First-principles data

We ran r2SCAN ΔSCF on r2SCAN+rVV10 geometries on an F atom (in C4F5; bonded to C; F-C 1.32 Å; one of 4 alike) of reacted hexafluorobutadiene (split into C4F5 (on Si) and F (on Si)) on Si(100)-2×1 surface saturated with H–Si–Si–OH dimers, all oriented the same way within a row (coverage = 0.85/nm2) (remark: not checked against measurements; the surface is metastable, as it has a lower form; other products may be lower) and found that its shift in F 1s binding energy relative to F–C in gaseous C4F6 at 1.31 Å bond length is -1.81 eV, its initial-state part of the F 1s shift (relative to F bonded to C in gaseous C4F6, F-C 1.31 Å) is -0.51 eV and its final-state (screening) part of the F 1s shift (relative to F bonded to C in gaseous C4F6, F-C 1.31 Å) is -1.30 eV. When a Si dangling bond (backed by two Si and one O) near the interface of Al2O3 on Si(001) (0.6 Å into the Si from interface 2, the lower (001) face of Si against Al2O3, total charge 0, reaction: Si• + HCl → Si-Cl + H) is calculated with HISS + transition-state theory with a kT/h prefactor (remark: one path at one site in one model; the released atom ends up bonded, not free; an end point may not be fully relaxed; more than one step, with one saddle converged; not checked against measurements), the zero-point-corrected log10 of the reverse reaction rate in s⁻¹ at 125 °C is -4.5 and the zero-point-corrected log10 of the reverse reaction rate in s⁻¹ at 400 °C is 2.8.